First-principles data

With HSE06 hybrid DFT, we obtain for a (10-10) film of CaZnPb (about 12 Å thick) (remark: doubtful) a work function of 4.04 eV.
Calculations on a thin film exposing the (110) face of Ir1 Ru1 Sc2 (thickness: approx. 9 Å) with BEEF-vdW yield a work function of 4.29 eV.
With GGA-PBEsol, we obtain for Ag1 Cu1 Hf2 (110) in P4mm (slab thickness = 11.7 Å) a work function of 4.31 eV.
With DFT-LDA, we obtain for Bi1 C1 Y3 (100) in P4/mbm (slab thickness = 10.3 Å) a work function of 3.02 eV.
With HSE06 hybrid DFT, we obtain for Co3 Cu1 (11-20) in R-3m (slab thickness = 4.9 Å) (remark: doubtful: the cells may be in different spin or electronic states, so their differences needn't come from the stated change) a work function of 4.40 eV.
Calculations on the (101) surface of Co5Ga4Al in P4/mmm (8.3 Å film) with r2SCAN meta-GGA (remark: doubtful: the cell isn't fully relaxed) yield a work function of 4.25 eV.
Calculations on the (110) surface of WMoPt4 in P4/mmm (3.9 Å film) with SCAN+rVV10 yield a work function of 5.27 eV.
With HSE06 hybrid DFT, we obtain for Pt1 Rh2 Ru1 (100) in I-4m2 (slab thickness = 7.6 Å) a work function of 5.28 eV.
Calculations on Co1 Ru2 (0001) in P-3m1 (slab thickness = 6.3 Å) with optB88-vdW yield a work function of 5.23 eV.
Calculations on a thin film exposing the (110) face of Ca2 Y1 Zn3 (thickness ~8 Å, Ba replacing the outermost Ca atoms) with rev-vdW-DF2 yield a work function of 2.84 eV.
Calculations on Al2 Cu1 Mg1 Pd2 Y3 (110) in Amm2 (slab thickness = 5.7 Å) with HSE06 hybrid DFT yield a work function of 3.23 eV.
Calculations on a 2D form of Mn2 S6 Ti1 in C2/m (2L) with TM yield a work function of 5.73 eV.
With r2SCAN meta-GGA, we obtain for Ir1 Pt1 Rh2 (11-20) in R-3m (slab thickness = 8.1 Å) a work function of 4.86 eV.
With r2SCAN meta-GGA, we obtain for Pd2 Zn5 (100) in P4/mbm (slab thickness = 4.4 Å) a work function of 4.11 eV.
With EV93, we obtain for a thin film exposing the (100) face of Mo1 Nb2 Ta1 W2 (around 10 Å in thickness, indices relative to the ordered structure's axes, outermost Mo exchanged for Al) a work function of 3.29 eV.
Calculations on Co2 Ir1 Ni1 (11-20) in P-6m2 (slab thickness = 6.5 Å) with HSE06 hybrid DFT yield a work function of 4.33 eV.